Relaxed structures from a DFT study of S at the coincidence interface of Ru(0001) with Ta-terminated WC-type TaN(0001)

They can include metastable forms and reference structures, such as a clean host or a free molecule. Learned potentials proposed many of the starting structures, and made any amorphous part.

A slab (N39Ru96STa52), relaxed in r2SCAN with the first 42 atoms held:
188
Lattice="10.8172 0 0 -5.4086 9.368 0 0 0 34.49" pbc="T T F"
N 2.883 0.714 13.628
N 8.751 2.142 13.628
N 0.848 2.871 13.631
N 4.58 6.51 13.628
N -3.352 7.194 13.631
N 2.492 8.67 13.631
N 5.404 9.367 13.605
N 5.805 1.44 13.663
N 3.747 3.616 13.663
N 6.661 4.31 13.663
N -1.231 5.018 13.668
N 1.672 5.795 13.668
N -0.453 7.921 13.668
Ta 4.495 0.215 15.116
Ta 7.492 1 15.118
Ta -0.374 1.65 15.082
Ta 2.523 2.375 15.118
Ta 5.404 3.122 15.115
Ta 8.376 3.787 15.116
Ta 0.52 4.523 15.118
Ta 3.342 5.363 15.116
Ta 6.198 5.991 15.118
Ta -1.757 6.651 15.118
Ta 1.225 7.56 15.118
Ta 4.16 8.221 15.082
Ta -3.798 8.863 15.082
Ru 4.09 2.314 17.349
Ru 6.762 2.387 17.349
Ru 5.362 4.665 17.349
Ru 2.726 0.024 17.378
Ru 1.235 2.34 17.374
Ru 9.427 2.351 17.378
Ru 2.607 4.584 17.386
Ru -2.748 4.813 17.386
Ru 4.06 6.991 17.378
Ru -4.005 7.124 17.374
Ru 0.128 9.337 17.386
Ru 2.757 9.27 17.374
Ru 5.404 9.367 17.368
Ru -0.106 4.707 17.526
Ru 1.378 6.925 17.526
Ru -1.285 7.102 17.526
S 5.404 9.366 4.777
Ta 4.581 0.232 6.513
Ta 7.448 0.966 6.51
Ta -0.435 1.736 6.478
Ta 2.519 2.431 6.51
Ta 5.406 3.121 6.508
Ta 8.32 3.852 6.512
Ta 0.408 4.568 6.513
Ta 3.316 5.279 6.512
Ta 6.252 5.967 6.51
Ta -1.661 6.727 6.513
Ta 1.244 7.438 6.513
Ta 4.118 8.123 6.478
Ta -3.69 8.873 6.478
N 10.814 -0.001 7.918
N 2.922 0.721 7.969
N 5.828 1.44 7.974
N 8.726 2.171 7.969
N 0.83 2.893 7.97
N 3.737 3.597 7.974
N 6.65 4.329 7.974
N -1.251 5.044 7.979
N 1.66 5.764 7.979
N 4.568 6.473 7.969
N -3.322 7.198 7.97
N -0.419 7.925 7.979
N 2.482 8.642 7.97
Ta -0.419 1.682 9.346
Ta 4.156 8.166 9.346
Ta -3.747 8.886 9.346
Ta 4.573 0.238 9.37
Ta 7.488 0.96 9.362
Ta 2.492 2.399 9.362
Ta 5.405 3.122 9.37
Ta 8.319 3.843 9.37
Ta 0.412 4.564 9.372
Ta 3.324 5.284 9.37
Ta 6.236 6.006 9.362
Ta -1.667 6.725 9.372
Ta 1.244 7.444 9.372
N 10.813 -0.001 10.776
N 2.907 0.72 10.797
N 5.818 1.44 10.807
N 8.734 2.159 10.797
N 0.831 2.884 10.798
N 3.742 3.604 10.807
N 6.654 4.321 10.807
N -1.249 5.042 10.81
N 1.661 5.767 10.81
N 4.574 6.486 10.797
N -3.332 7.202 10.798
N -0.423 7.925 10.81
N 2.489 8.648 10.798
Ta 4.564 0.237 12.242
Ta 7.48 0.96 12.236
Ta -0.416 1.68 12.218
Ta 2.494 2.406 12.236
Ta 5.405 3.122 12.246
Ta 8.324 3.836 12.242
Ta 0.42 4.566 12.247
Ta 3.327 5.293 12.242
Ta 6.24 6 12.236
Ta -1.669 6.717 12.247
Ta 1.238 7.451 12.247
Ta 4.155 8.17 12.218
Ta -3.751 8.884 12.218
Ru 1.35 0.782 19.501
Ru 4.094 0.776 19.525
Ru 6.78 0.801 19.535
Ru 9.457 0.782 19.501
Ru -0.03 3.121 19.549
Ru 2.704 3.091 19.536
Ru 5.403 3.123 19.513
Ru 8.09 3.162 19.525
Ru 4.025 5.43 19.526
Ru 6.726 5.476 19.535
Ru -2.699 7.829 19.548
Ru 2.712 7.787 19.548
Ru 5.403 7.803 19.501
Ru 1.341 5.42 19.598
Ru -1.393 5.492 19.597
Ru 0.036 7.823 19.597
Ru 2.703 0.01 21.641
Ru 8.118 0 21.64
Ru 10.813 -0.001 21.621
Ru 1.343 2.332 21.64
Ru 4.057 2.337 21.641
Ru 6.757 2.347 21.641
Ru 9.449 2.338 21.641
Ru 5.398 4.681 21.641
Ru 4.06 7.017 21.64
Ru 6.751 7.034 21.64
Ru 5.417 0.015 21.653
Ru -0.017 4.677 21.678
Ru 2.707 4.663 21.653
Ru 8.088 4.686 21.653
Ru -1.356 7.04 21.678
Ru 1.36 7.018 21.677
Ru 1.344 0.778 23.799
Ru 4.053 0.78 23.805
Ru 6.759 0.783 23.807
Ru 9.462 0.781 23.799
Ru -0.007 3.118 23.802
Ru 2.698 3.118 23.807
Ru 5.403 3.123 23.796
Ru 8.107 3.125 23.805
Ru -1.363 5.465 23.807
Ru 1.349 5.461 23.807
Ru 4.048 5.464 23.805
Ru 6.751 5.468 23.807
Ru -2.714 7.811 23.802
Ru -0.003 7.811 23.807
Ru 2.703 7.808 23.803
Ru 5.401 7.81 23.799
Ru 2.698 0.002 25.943
Ru 5.402 0.002 25.943
Ru 10.811 0 25.943
Ru 1.344 2.341 25.941
Ru 4.051 2.343 25.942
Ru 6.752 2.342 25.942
Ru 9.458 2.34 25.942
Ru -0.007 4.682 25.946
Ru 2.7 4.683 25.943
Ru 5.403 4.682 25.942
Ru 8.105 4.683 25.943
Ru -1.36 7.027 25.945
Ru 1.348 7.026 25.946
Ru 4.052 7.026 25.943
Ru 6.754 7.028 25.941
Ru 2.7 9.367 25.941
Ru 1.348 0.782 27.987
Ru 4.054 0.785 27.989
Ru 6.754 0.78 27.989
Ru 9.459 0.781 27.987
Ru -0.007 3.123 27.986
Ru 2.699 3.124 27.989
Ru 5.403 3.123 27.99
Ru 8.104 3.123 27.989
Ru -1.359 5.466 27.986
Ru 1.347 5.462 27.986
Ru 4.053 5.462 27.988
Ru 6.757 5.464 27.99
Ru -2.709 7.808 27.987
Ru -0.003 7.808 27.986
Ru 2.7 7.806 27.986
Ru 5.404 7.806 27.988

A slab (N39Ru96STa52), relaxed in r2SCAN with the first 42 atoms held:
188
Lattice="10.8172 0 0 -5.4086 9.368 0 0 0 34.49" pbc="T T F"
N 2.883 0.714 13.628
N 8.751 2.142 13.628
N 0.848 2.871 13.631
N 4.58 6.51 13.628
N -3.352 7.194 13.631
N 2.492 8.67 13.631
N 5.404 9.367 13.605
N 5.805 1.44 13.663
N 3.747 3.616 13.663
N 6.661 4.31 13.663
N -1.231 5.018 13.668
N 1.672 5.795 13.668
N -0.453 7.921 13.668
Ta 4.495 0.215 15.116
Ta 7.492 1 15.118
Ta -0.374 1.65 15.082
Ta 2.523 2.375 15.118
Ta 5.404 3.122 15.115
Ta 8.376 3.787 15.116
Ta 0.52 4.523 15.118
Ta 3.342 5.363 15.116
Ta 6.198 5.991 15.118
Ta -1.757 6.651 15.118
Ta 1.225 7.56 15.118
Ta 4.16 8.221 15.082
Ta -3.798 8.863 15.082
Ru 4.09 2.314 17.349
Ru 6.762 2.387 17.349
Ru 5.362 4.665 17.349
Ru 2.726 0.024 17.378
Ru 1.235 2.34 17.374
Ru 9.427 2.351 17.378
Ru 2.607 4.584 17.386
Ru -2.748 4.813 17.386
Ru 4.06 6.991 17.378
Ru -4.005 7.124 17.374
Ru 0.128 9.337 17.386
Ru 2.757 9.27 17.374
Ru 5.404 9.367 17.368
Ru -0.106 4.707 17.526
Ru 1.378 6.925 17.526
Ru -1.285 7.102 17.526
Ta 4.573 0.239 6.505
Ta 7.483 0.96 6.504
Ta -0.42 1.682 6.5
Ta 2.493 2.402 6.504
Ta 5.405 3.122 6.507
Ta 8.317 3.843 6.505
Ta 0.412 4.564 6.506
Ta 3.324 5.283 6.505
Ta 6.237 6.003 6.504
Ta -1.667 6.724 6.506
Ta 1.243 7.445 6.506
Ta 4.156 8.165 6.5
Ta -3.747 8.886 6.5
N 10.813 -0.001 7.963
N 2.909 0.721 7.968
N 5.819 1.441 7.972
N 8.732 2.161 7.968
N 0.829 2.884 7.968
N 3.741 3.603 7.972
N 6.653 4.322 7.972
N -1.252 5.043 7.972
N 1.66 5.765 7.972
N 4.573 6.484 7.968
N -3.332 7.203 7.968
N -0.421 7.926 7.972
N 2.49 8.647 7.968
Ta 4.571 0.24 9.365
Ta 7.483 0.96 9.362
Ta -0.419 1.681 9.356
Ta 2.493 2.403 9.362
Ta 5.404 3.122 9.367
Ta 8.318 3.841 9.365
Ta 0.413 4.564 9.366
Ta 3.325 5.285 9.365
Ta 6.238 6.003 9.362
Ta -1.668 6.723 9.366
Ta 1.242 7.446 9.366
Ta 4.155 8.167 9.356
Ta -3.748 8.886 9.356
N 10.813 -0.001 10.786
N 2.908 0.721 10.797
N 5.816 1.44 10.806
N 8.732 2.16 10.797
N 0.832 2.886 10.798
N 3.742 3.606 10.806
N 6.655 4.32 10.806
N -1.249 5.042 10.807
N 1.66 5.768 10.807
N 4.574 6.484 10.797
N -3.33 7.2 10.798
N -0.424 7.924 10.807
N 2.486 8.648 10.798
Ta 4.564 0.237 12.241
Ta 7.479 0.96 12.236
Ta -0.416 1.681 12.221
Ta 2.495 2.406 12.236
Ta 5.404 3.122 12.245
Ta 8.323 3.837 12.241
Ta 0.419 4.567 12.245
Ta 3.326 5.293 12.241
Ta 6.24 6 12.236
Ta -1.669 6.717 12.245
Ta 1.237 7.451 12.246
Ta 4.154 8.169 12.221
Ta -3.75 8.883 12.221
Ru 1.348 0.781 19.506
Ru 4.096 0.776 19.53
Ru 6.779 0.8 19.536
Ru 9.457 0.782 19.501
Ru -0.03 3.121 19.549
Ru 2.705 3.09 19.532
Ru 5.403 3.122 19.515
Ru 8.09 3.161 19.526
Ru 4.025 5.429 19.524
Ru 6.727 5.475 19.536
Ru 2.712 7.787 19.547
Ru 5.403 7.801 19.498
Ru 1.34 5.419 19.597
Ru -1.393 5.492 19.598
Ru -2.701 7.826 19.552
Ru 0.036 7.823 19.594
Ru 2.704 0.01 21.63
Ru 8.118 0.002 21.638
Ru 10.811 0 21.624
Ru 1.34 2.332 21.643
Ru 4.058 2.336 21.646
Ru 6.756 2.346 21.643
Ru 9.45 2.338 21.643
Ru 5.4 4.679 21.639
Ru 4.059 7.016 21.638
Ru 6.752 7.031 21.644
Ru 5.419 0.016 21.656
Ru -0.019 4.675 21.677
Ru 2.707 4.663 21.651
Ru 8.088 4.687 21.655
Ru -1.358 7.037 21.681
Ru 1.36 7.017 21.674
Ru 1.347 0.776 23.799
Ru 4.051 0.777 23.805
Ru 6.757 0.781 23.813
Ru 9.464 0.78 23.804
Ru -0.006 3.116 23.808
Ru 2.697 3.119 23.79
Ru 5.402 3.121 23.802
Ru 8.108 3.124 23.81
Ru -1.362 5.466 23.813
Ru 1.35 5.46 23.8
Ru 4.047 5.464 23.798
Ru 6.751 5.469 23.812
Ru -2.714 7.812 23.803
Ru -0.001 7.81 23.791
Ru 2.704 7.806 23.796
Ru 5.4 7.808 23.781
Ru -0.001 0.001 25.947
Ru 2.698 0.001 25.914
Ru 5.398 0.003 25.947
Ru 1.345 2.334 25.946
Ru 4.051 2.337 25.946
Ru 6.75 2.34 25.94
Ru 9.46 2.337 25.94
Ru -0.006 4.682 25.942
Ru 2.701 4.689 25.939
Ru 5.403 4.681 25.937
Ru 8.105 4.684 25.94
Ru -4.058 7.03 25.945
Ru 1.354 7.022 25.943
Ru 4.046 7.021 25.939
Ru 2.701 9.365 25.937
Ru -1.364 7.029 25.951
Ru 6.738 0.784 27.992
Ru 9.477 0.784 27.989
Ru -0.004 3.105 27.988
Ru 5.398 3.105 27.992
Ru 8.104 3.123 27.981
Ru 2.698 3.167 27.978
Ru -1.372 5.476 27.988
Ru 1.343 5.458 27.981
Ru 4.059 5.457 27.985
Ru 6.772 5.476 27.991
Ru 0.034 7.786 27.977
Ru 2.7 7.811 27.982
Ru 5.366 7.784 27.976
Ru 1.248 0.836 28.055
Ru 4.156 0.84 28.055
Ru -2.711 7.693 28.052
S 2.706 0.002 29.627

A slab (N39Ru95STa52), relaxed in r2SCAN with the first 42 atoms held:
187
Lattice="10.8172 0 0 -5.4086 9.368 0 0 0 34.49" pbc="T T F"
N 2.883 0.714 13.628
N 8.751 2.142 13.628
N 0.848 2.871 13.631
N 4.58 6.51 13.628
N -3.352 7.194 13.631
N 2.492 8.67 13.631
N 5.404 9.367 13.605
N 5.805 1.44 13.663
N 3.747 3.616 13.663
N 6.661 4.31 13.663
N -1.231 5.018 13.668
N 1.672 5.795 13.668
N -0.453 7.921 13.668
Ta 4.495 0.215 15.116
Ta 7.492 1 15.118
Ta -0.374 1.65 15.082
Ta 2.523 2.375 15.118
Ta 5.404 3.122 15.115
Ta 8.376 3.787 15.116
Ta 0.52 4.523 15.118
Ta 3.342 5.363 15.116
Ta 6.198 5.991 15.118
Ta -1.757 6.651 15.118
Ta 1.225 7.56 15.118
Ta 4.16 8.221 15.082
Ta -3.798 8.863 15.082
Ru 4.09 2.314 17.349
Ru 6.762 2.387 17.349
Ru 5.362 4.665 17.349
Ru 2.726 0.024 17.378
Ru 1.235 2.34 17.374
Ru 9.427 2.351 17.378
Ru 2.607 4.584 17.386
Ru -2.748 4.813 17.386
Ru 4.06 6.991 17.378
Ru -4.005 7.124 17.374
Ru 0.128 9.337 17.386
Ru 2.757 9.27 17.374
Ru 5.404 9.367 17.368
Ru -0.106 4.707 17.526
Ru 1.378 6.925 17.526
Ru -1.285 7.102 17.526
S -1.251 5.041 4.782
Ta 4.568 0.244 6.513
Ta 7.475 0.957 6.511
Ta -0.406 1.646 6.505
Ta 2.5 2.405 6.511
Ta 5.405 3.115 6.514
Ta 8.277 3.8 6.483
Ta 0.47 4.551 6.483
Ta 3.333 5.278 6.512
Ta 6.201 6.01 6.509
Ta -1.683 6.78 6.483
Ta 1.268 7.474 6.511
Ta 4.156 8.165 6.502
Ta -3.745 8.896 6.507
N -1.251 5.043 7.928
N 10.81 0.007 7.965
N 2.91 0.723 7.974
N 5.818 1.44 7.978
N 8.727 2.151 7.969
N 0.838 2.878 7.97
N 3.744 3.603 7.978
N 6.645 4.317 7.973
N 1.673 5.766 7.973
N 4.582 6.483 7.971
N -3.337 7.213 7.969
N -0.42 7.936 7.973
N 2.485 8.64 7.971
Ta 4.569 0.239 9.371
Ta 7.481 0.96 9.367
Ta -0.421 1.685 9.355
Ta 2.495 2.405 9.368
Ta 5.406 3.12 9.373
Ta 8.318 3.841 9.355
Ta 0.414 4.565 9.356
Ta 3.327 5.284 9.37
Ta 6.242 6.003 9.362
Ta -1.668 6.724 9.356
Ta 1.241 7.443 9.366
Ta 4.156 8.167 9.359
Ta -3.747 8.889 9.361
N 10.812 0 10.787
N 2.908 0.722 10.8
N 5.817 1.44 10.81
N 8.732 2.162 10.797
N 0.83 2.888 10.798
N 3.743 3.607 10.81
N 6.658 4.32 10.806
N -1.249 5.042 10.797
N 1.659 5.767 10.806
N 4.575 6.485 10.798
N -3.328 7.199 10.797
N -0.424 7.922 10.807
N 2.486 8.646 10.798
Ta 4.564 0.236 12.242
Ta 7.479 0.96 12.237
Ta -0.417 1.682 12.221
Ta 2.494 2.407 12.238
Ta 5.405 3.122 12.247
Ta 8.324 3.837 12.238
Ta 0.419 4.567 12.242
Ta 3.327 5.293 12.242
Ta 6.241 6 12.236
Ta -1.668 6.716 12.242
Ta 1.237 7.45 12.246
Ta 4.154 8.169 12.222
Ta -3.75 8.883 12.222
Ru 1.351 0.782 19.5
Ru 4.093 0.774 19.526
Ru 6.783 0.799 19.537
Ru 9.457 0.782 19.499
Ru -0.029 3.12 19.549
Ru 2.705 3.091 19.534
Ru 5.404 3.125 19.515
Ru 8.09 3.162 19.523
Ru 4.026 5.429 19.523
Ru 6.726 5.475 19.534
Ru -2.698 7.829 19.547
Ru 2.713 7.787 19.548
Ru 5.403 7.804 19.515
Ru 1.342 5.42 19.598
Ru -1.393 5.492 19.598
Ru 0.037 7.823 19.595
Ru 1.346 2.332 21.639
Ru 4.058 2.336 21.64
Ru 6.758 2.347 21.639
Ru 9.449 2.338 21.64
Ru 4.061 7.016 21.638
Ru 6.752 7.034 21.638
Ru 5.405 9.367 21.619
Ru 2.705 0.009 21.655
Ru 5.419 0.015 21.651
Ru 8.121 0 21.655
Ru -0.016 4.676 21.675
Ru 2.709 4.662 21.651
Ru 5.4 4.682 21.655
Ru 8.088 4.685 21.652
Ru -1.354 7.041 21.677
Ru 1.361 7.018 21.675
Ru 1.339 0.776 23.796
Ru 4.055 0.779 23.807
Ru 6.763 0.781 23.809
Ru 9.473 0.778 23.798
Ru -0.005 3.113 23.8
Ru 2.702 3.117 23.8
Ru 5.405 3.124 23.797
Ru 8.108 3.124 23.797
Ru -1.364 5.467 23.805
Ru 1.354 5.462 23.804
Ru 4.048 5.471 23.803
Ru 6.755 5.476 23.806
Ru -2.717 7.805 23.802
Ru -0.001 7.812 23.798
Ru 2.712 7.802 23.801
Ru 5.404 7.809 23.806
Ru 5.406 0.006 25.94
Ru 1.351 2.348 25.936
Ru 4.061 2.339 25.939
Ru 6.752 2.339 25.939
Ru 9.458 2.349 25.938
Ru -0.004 4.681 25.918
Ru 2.696 4.675 25.938
Ru 5.406 4.688 25.942
Ru 8.114 4.675 25.939
Ru -1.346 7.025 25.941
Ru 1.342 7.022 25.942
Ru 4.093 7.044 25.949
Ru 6.719 7.049 25.95
Ru -2.713 9.365 25.943
Ru 2.709 9.362 25.943
Ru 5.407 9.324 25.95
Ru 1.347 0.825 27.962
Ru 4.064 0.789 27.995
Ru 6.75 0.782 27.995
Ru 9.469 0.821 27.961
Ru -0.001 3.135 27.974
Ru 2.704 3.122 27.975
Ru 5.407 3.114 27.995
Ru 8.107 3.12 27.975
Ru 4.018 5.443 27.962
Ru 6.798 5.445 27.963
Ru -1.345 5.459 27.974
Ru 1.34 5.453 27.975
Ru -2.67 7.783 27.962
Ru 0.001 7.808 27.973
Ru 2.669 7.779 27.962

A slab (N39Ru96STa52), relaxed in r2SCAN with the first 42 atoms held:
188
Lattice="10.8172 0 0 -5.4086 9.368 0 0 0 34.49" pbc="T T F"
N 2.883 0.714 13.628
N 8.751 2.142 13.628
N 0.848 2.871 13.631
N 4.58 6.51 13.628
N -3.352 7.194 13.631
N 2.492 8.67 13.631
N 5.404 9.367 13.605
N 5.805 1.44 13.663
N 3.747 3.616 13.663
N 6.661 4.31 13.663
N -1.231 5.018 13.668
N 1.672 5.795 13.668
N -0.453 7.921 13.668
Ta 4.495 0.215 15.116
Ta 7.492 1 15.118
Ta -0.374 1.65 15.082
Ta 2.523 2.375 15.118
Ta 5.404 3.122 15.115
Ta 8.376 3.787 15.116
Ta 0.52 4.523 15.118
Ta 3.342 5.363 15.116
Ta 6.198 5.991 15.118
Ta -1.757 6.651 15.118
Ta 1.225 7.56 15.118
Ta 4.16 8.221 15.082
Ta -3.798 8.863 15.082
Ru 4.09 2.314 17.349
Ru 6.762 2.387 17.349
Ru 5.362 4.665 17.349
Ru 2.726 0.024 17.378
Ru 1.235 2.34 17.374
Ru 9.427 2.351 17.378
Ru 2.607 4.584 17.386
Ru -2.748 4.813 17.386
Ru 4.06 6.991 17.378
Ru -4.005 7.124 17.374
Ru 0.128 9.337 17.386
Ru 2.757 9.27 17.374
Ru 5.404 9.367 17.368
Ru -0.106 4.707 17.526
Ru 1.378 6.925 17.526
Ru -1.285 7.102 17.526
Ta 4.573 0.239 6.505
Ta 7.483 0.96 6.504
Ta -0.42 1.682 6.5
Ta 2.493 2.402 6.504
Ta 5.404 3.122 6.507
Ta 8.317 3.843 6.505
Ta 0.412 4.564 6.506
Ta 3.324 5.283 6.505
Ta 6.237 6.003 6.504
Ta -1.668 6.724 6.506
Ta 1.243 7.445 6.506
Ta 4.156 8.165 6.5
Ta -3.748 8.886 6.5
N 10.813 -0.001 7.963
N 2.909 0.721 7.968
N 5.819 1.441 7.972
N 8.732 2.162 7.968
N 0.829 2.884 7.968
N 3.741 3.603 7.972
N 6.653 4.322 7.972
N -1.252 5.043 7.972
N 1.66 5.765 7.972
N 4.573 6.484 7.968
N -3.332 7.204 7.968
N -0.421 7.926 7.972
N 2.49 8.647 7.968
Ta 4.571 0.24 9.365
Ta 7.483 0.96 9.362
Ta -0.419 1.681 9.356
Ta 2.493 2.403 9.362
Ta 5.404 3.122 9.367
Ta 8.318 3.841 9.365
Ta 0.413 4.564 9.366
Ta 3.325 5.285 9.365
Ta 6.238 6.003 9.362
Ta -1.668 6.723 9.366
Ta 1.242 7.446 9.366
Ta 4.155 8.167 9.356
Ta -3.748 8.886 9.356
N 10.813 -0.001 10.786
N 2.908 0.721 10.797
N 5.816 1.44 10.806
N 8.732 2.16 10.797
N 0.832 2.886 10.798
N 3.742 3.606 10.806
N 6.655 4.32 10.806
N -1.249 5.042 10.807
N 1.66 5.768 10.807
N 4.574 6.484 10.797
N -3.33 7.2 10.798
N -0.424 7.924 10.807
N 2.486 8.648 10.798
Ta 4.564 0.237 12.241
Ta 7.479 0.96 12.236
Ta -0.416 1.681 12.221
Ta 2.495 2.406 12.236
Ta 5.404 3.122 12.245
Ta 8.323 3.837 12.241
Ta 0.42 4.567 12.245
Ta 3.326 5.293 12.241
Ta 6.24 6 12.236
Ta -1.669 6.717 12.245
Ta 1.237 7.451 12.246
Ta 4.154 8.169 12.221
Ta -3.75 8.883 12.221
Ru 1.352 0.782 19.504
Ru 4.093 0.776 19.527
Ru 6.781 0.801 19.535
Ru 9.457 0.782 19.501
Ru -0.03 3.121 19.548
Ru 2.705 3.09 19.537
Ru 5.404 3.123 19.512
Ru 8.091 3.162 19.527
Ru 4.026 5.429 19.525
Ru 6.727 5.474 19.537
Ru -2.699 7.828 19.547
Ru 2.714 7.786 19.547
Ru 5.403 7.801 19.5
Ru 1.341 5.419 19.598
Ru -1.394 5.491 19.599
Ru 0.036 7.822 19.596
Ru 2.704 0.012 21.643
Ru 1.349 2.33 21.642
Ru 4.054 2.335 21.643
Ru 6.758 2.347 21.642
Ru 9.451 2.338 21.642
Ru 5.399 4.679 21.642
Ru 4.06 7.016 21.639
Ru 6.752 7.033 21.641
Ru 2.71 9.367 21.639
Ru 5.406 9.367 21.619
Ru 5.416 0.015 21.65
Ru -0.017 4.675 21.679
Ru 2.708 4.66 21.651
Ru 8.088 4.685 21.654
Ru -1.356 7.039 21.679
Ru 1.361 7.017 21.675
Ru 1.344 0.776 23.815
Ru 4.055 0.778 23.822
Ru 6.759 0.783 23.8
Ru 9.465 0.782 23.793
Ru -0.007 3.116 23.803
Ru 2.699 3.118 23.823
Ru 5.404 3.121 23.797
Ru 8.109 3.121 23.805
Ru -1.359 5.464 23.806
Ru 1.349 5.457 23.801
Ru 4.051 5.46 23.799
Ru 6.75 5.468 23.807
Ru -2.713 7.809 23.803
Ru -0.004 7.81 23.8
Ru 2.704 7.807 23.801
Ru 5.404 7.808 23.792
Ru 8.109 0.004 25.942
Ru 1.341 2.342 25.945
Ru 4.059 2.346 25.947
Ru 6.752 2.336 25.945
Ru 9.461 2.333 25.945
Ru 0 4.681 25.948
Ru 2.7 4.699 25.922
Ru 5.399 4.68 25.944
Ru 8.105 4.681 25.935
Ru -1.355 7.03 25.948
Ru 1.342 7.02 25.947
Ru 4.059 7.021 25.943
Ru 6.753 7.031 25.943
Ru -2.71 9.361 25.947
Ru 0.011 9.358 25.923
Ru 5.388 9.356 25.923
Ru 1.369 0.793 28.027
Ru 4.034 0.796 28.029
Ru 6.769 0.778 27.985
Ru 9.446 0.779 27.983
Ru -0.042 3.141 27.989
Ru 2.701 3.098 28.032
Ru 5.442 3.144 27.991
Ru 8.106 3.121 27.985
Ru -1.36 5.463 27.982
Ru 1.34 5.473 27.983
Ru 4.061 5.471 27.983
Ru 6.759 5.462 27.987
Ru -2.709 7.763 27.988
Ru 0.005 7.794 27.982
Ru 2.7 7.804 27.977
Ru 5.399 7.79 27.983
S 2.693 1.559 29.779
